Simulation summary

[vdW-DF2] monoclinic PtSTe (space group P2₁/m, No. 11) (remark: doubtful: it includes the strain energy of another functional's geometry): formation energy = -0.11 eV/atom